Calculated properties

Crystal & Space group & System & Method & Volume [Å³/atom] \\
\hline
HfZr5N6 & P-6m2 & +2.4% biaxial strain in the (10-10) plane & GGA-PBEsol & 12.1 \\
Zn4SeSTe2 & P2/m & - & MACE-MPA-0 (machine-learned potential) & 20.8 \\